| crystal | space group | case | theory | remark | result | lab value |
|---|---|---|---|---|---|---|
| tetragonal PbB2Se4 | I422 | point defect Bi_{Se}, 1 in 16 | HSE06 hybrid DFT | - | computed maximum gap around the Fermi energy 0.903 eV; computed HOMO-LUMO energy gap ΔEHL 0.655 eV; total spin magnetic moment of the cell 1 Bohr magnetons; maximum local spin moment 0.174 Bohr magnetons | - |
| orthorhombic NiRu6Ta5 | Immm | - | DFT (PBEsol) | - | θD from the mean sound velocity 320.1 K | - |
| hexagonal PdLaMg | P-62m | - | rev-vdW-DF2 | doubtful: it includes the strain energy of another functional's geometry | formation enthalpy -0.6 eV per atom | - |
| MgY2Se3 | I4/mmm | - | r2SCAN meta-GGA | - | V/N 23 Å3/atom | - |
| orthorhombic AlIn2Sb3 (100) | Pmmn | 7.5 Å film | DFT (PBEsol) | - | average nearest-neighbor distance 2.913 Å; vertical distance between the film's topmost and bottommost nuclei 5.558 Å; minimum interatomic distance 2.775 Å | - |
| La2Sn2O7 | Fd-3m | Ti substituting for La, 1 in 8 | PBEsol+U | - | computed maximum gap around the Fermi energy 1.752 eV; computed HOMO-LUMO energy gap ΔEHL 0.916 eV | undoped La2Sn2O7 (pyrochlore, Fd-3m): band gap 4.3 eV |
| SrSi2 | P4332 | As substituting for Si, 1 in 16 | DFT (PBEsol) | - | substitutional energy -0.1 eV | - |
| orthorhombic MgSi2O5 | Cmcm | - | DFT (PBEsol) | - | orientationally averaged effective hole mass (harmonic average) 2.651 m_0; modulus of rigidity (Hill average) 83.72 GPa; E_VRH 216.3 GPa; νH 0.292; polycrystalline longitudinal elastic wave velocity vl 9.012 km/s | - |
| tetragonal PtCoSr2O6 (100) | I4/m | 5.2 Å film | DFT (PBEsol) | - | E_vac − EF 5.1 eV | - |
| cubic ZnNiY2 | Fm-3m | point defect Cu_{Ni}, 25% Cu | r2SCAN meta-GGA | - | cell parameter a 6.952 Å; average nearest-neighbor distance at the 8-coordinate dopant site 3.030 Å; ΔV_atom/V_atom 1.066 % | - |
| cubic HfRaO3 | Pm-3m | point defect K_{Ra}, 1 in 8 | r2SCAN+rVV10 | - | computed maximum gap around the Fermi energy 4.282 eV; computed HOMO-LUMO energy gap ΔEHL 0.000 eV | - |
| tetragonal Zn4Pd3Ir | P4/mmm | - | DFT (PBEsol) | - | N(E) within ~0.4 eV of EF 0.293 states/eV per atom | - |
| hexagonal VSe2 | P63/mmc | atomically thin sheet, 2 layers | rVV10 | - | N(E) within ~0.2 eV of EF 0.409 states/eV per atom; spin polarization near EF -30.19 %; maximum local spin moment 0.945 Bohr magnetons | - |
| orthorhombic CdSrBaAs2 (100) | Cmc21 | 6.7 Å film | r2SCAN+D3(BJ)-ATM | - | computed direct band gap 0.716 eV | - |
| cubic Au12Ge | Im-3 | point defect Pd_{Au}, 1 in 24 | r2SCAN meta-GGA | - | cell parameter a 7.734 Å; average nearest-neighbor distance at the 11-coordinate dopant site 2.856 Å; ΔV_atom/V_atom -0.547 % | - |
| monoclinic Sn5S6 | C2/m | - | BEEF-vdW | - | orientationally averaged effective hole mass (harmonic average) 0.477 m_0 | - |